First-principles data

zincblende MgTe; r2SCAN+rVV10; root-mean-square displacement of Mg along one axis at 0 K: 0.064 Å; root-mean-square displacement of Te along one axis at 0 K: 0.044 Å
Mo2TlO2Cl7 (Pmmn); r2SCAN+U+rVV10; root-mean-square displacement of Tl along one axis at 0 K: 0.052 Å; root-mean-square displacement of Mo along one axis at 0 K: 0.043 Å; root-mean-square displacement of O along one axis at 0 K: 0.075 Å; root-mean-square displacement of Cl along one axis at 0 K: 0.064 Å
bismuth rhodium oxide (BiRh3O6) (Cmmm); r2SCAN; root-mean-square displacement of Bi along one axis at 0 K: 0.032 Å; root-mean-square displacement of Rh along one axis at 0 K: 0.030 Å; root-mean-square displacement of O along one axis at 0 K: 0.051 Å
barium gallium tin phosphide (Ba2GaSnP) (P21/m); r2SCAN+rVV10; root-mean-square displacement of Ba along one axis at 0 K: 0.042 Å; root-mean-square displacement of Ga along one axis at 0 K: 0.048 Å; root-mean-square displacement of Sn along one axis at 0 K: 0.043 Å; root-mean-square displacement of P along one axis at 0 K: 0.055 Å
cadmium zinc selenide (CdZnSe2) (Pmn21); r2SCAN+rVV10; root-mean-square displacement of Cd along one axis at 0 K: 0.047 Å; root-mean-square displacement of Zn along one axis at 0 K: 0.050 Å; root-mean-square displacement of Se along one axis at 0 K: 0.044 Å
HgSnSe (P3m1); r2SCAN+rVV10; root-mean-square displacement of Hg along one axis at 0 K: 0.044 Å; root-mean-square displacement of Sn along one axis at 0 K: 0.046 Å; root-mean-square displacement of Se along one axis at 0 K: 0.051 Å
barium iron ruthenium oxide (Ba4FeRuO8) (Cmmm); r2SCAN+U; root-mean-square displacement of Ba along one axis at 0 K: 0.035 Å; root-mean-square displacement of Fe along one axis at 0 K: 0.041 Å; root-mean-square displacement of Ru along one axis at 0 K: 0.030 Å; root-mean-square displacement of O along one axis at 0 K: 0.060 Å
CuInSeS (I212121); r2SCAN; root-mean-square displacement of Cu along one axis at 0 K: 0.055 Å; root-mean-square displacement of In along one axis at 0 K: 0.041 Å; root-mean-square displacement of Se along one axis at 0 K: 0.043 Å; root-mean-square displacement of S along one axis at 0 K: 0.051 Å
rubidium potassium calcium antimonide (RbKCa2Sb2) (P4mm); r2SCAN+rVV10; root-mean-square displacement of Rb along one axis at 0 K: 0.060 Å; root-mean-square displacement of K along one axis at 0 K: 0.079 Å; root-mean-square displacement of Ca along one axis at 0 K: 0.055 Å; root-mean-square displacement of Sb along one axis at 0 K: 0.044 Å
MgZn2As2O8 (P21/c); r2SCAN; root-mean-square displacement of Mg along one axis at 0 K: 0.053 Å; root-mean-square displacement of Zn along one axis at 0 K: 0.044 Å; root-mean-square displacement of As along one axis at 0 K: 0.036 Å; root-mean-square displacement of O along one axis at 0 K: 0.060 Å
Al2Ti5C3 MAX phase; r2SCAN; root-mean-square displacement of Ti along one axis at 0 K: 0.037 Å; root-mean-square displacement of Al along one axis at 0 K: 0.055 Å; root-mean-square displacement of C along one axis at 0 K: 0.050 Å
rock-salt BaSe (Fm-3m); r2SCAN+rVV10; root-mean-square displacement of Ba along one axis at 0 K: 0.040 Å; root-mean-square displacement of Se along one axis at 0 K: 0.047 Å
stannite-type ZnCu2SiS4; r2SCAN; root-mean-square displacement of Cu along one axis at 0 K: 0.052 Å; root-mean-square displacement of Zn along one axis at 0 K: 0.048 Å; root-mean-square displacement of Si along one axis at 0 K: 0.047 Å; root-mean-square displacement of S along one axis at 0 K: 0.049 Å
C6H6N4S2 (P21/c); r2SCAN+rVV10; root-mean-square displacement of C along one axis at 0 K: 0.064 Å; root-mean-square displacement of H along one axis at 0 K: 0.153 Å; root-mean-square displacement of N along one axis at 0 K: 0.072 Å; root-mean-square displacement of S along one axis at 0 K: 0.065 Å
LaSe2 (P21/c); r2SCAN+rVV10; root-mean-square displacement of La along one axis at 0 K: 0.036 Å; root-mean-square displacement of Se along one axis at 0 K: 0.043 Å
strontium cobalt niobium oxide (Sr4CoNbO8) (Cmmm); r2SCAN+U; root-mean-square displacement of Sr along one axis at 0 K: 0.039 Å; root-mean-square displacement of Co along one axis at 0 K: 0.033 Å; root-mean-square displacement of Nb along one axis at 0 K: 0.030 Å; root-mean-square displacement of O along one axis at 0 K: 0.057 Å
BiSiSe3 (R-3); r2SCAN+rVV10; root-mean-square displacement of Bi along one axis at 0 K: 0.039 Å; root-mean-square displacement of Si along one axis at 0 K: 0.050 Å; root-mean-square displacement of Se along one axis at 0 K: 0.046 Å
Ti-Fe-Rh-Al compound TiFeRhAl (F-43m); r2SCAN; root-mean-square displacement of Ti along one axis at 0 K: 0.038 Å; root-mean-square displacement of Fe along one axis at 0 K: 0.037 Å; root-mean-square displacement of Rh along one axis at 0 K: 0.031 Å; root-mean-square displacement of Al along one axis at 0 K: 0.046 Å
Ba3Si2B6O16 (P-1); r2SCAN; root-mean-square displacement of Ba along one axis at 0 K: 0.037 Å; root-mean-square displacement of Si along one axis at 0 K: 0.040 Å; root-mean-square displacement of B along one axis at 0 K: 0.051 Å; root-mean-square displacement of O along one axis at 0 K: 0.056 Å
lithium strontium iron fluoride (LiSrFeF6) (P21/c); r2SCAN+U; root-mean-square displacement of Li along one axis at 0 K: 0.090 Å; root-mean-square displacement of Sr along one axis at 0 K: 0.042 Å; root-mean-square displacement of Fe along one axis at 0 K: 0.042 Å; root-mean-square displacement of F along one axis at 0 K: 0.067 Å
Sr3VO6 (Cmc21); r2SCAN; root-mean-square displacement of Sr along one axis at 0 K: 0.043 Å; root-mean-square displacement of V along one axis at 0 K: 0.041 Å; root-mean-square displacement of O along one axis at 0 K: 0.064 Å
Sr2CaSnSe4 (P2/m); r2SCAN+rVV10; root-mean-square displacement of Sr along one axis at 0 K: 0.043 Å; root-mean-square displacement of Ca along one axis at 0 K: 0.053 Å; root-mean-square displacement of Sn along one axis at 0 K: 0.046 Å; root-mean-square displacement of Se along one axis at 0 K: 0.045 Å
Yb-Cu-Ag compound YbCu4Ag (F-43m); r2SCAN; root-mean-square displacement of Yb along one axis at 0 K: 0.034 Å; root-mean-square displacement of Cu along one axis at 0 K: 0.044 Å; root-mean-square displacement of Ag along one axis at 0 K: 0.042 Å
Cu2SO4 (Fddd); r2SCAN+rVV10; root-mean-square displacement of Cu along one axis at 0 K: 0.053 Å; root-mean-square displacement of S along one axis at 0 K: 0.043 Å; root-mean-square displacement of O along one axis at 0 K: 0.065 Å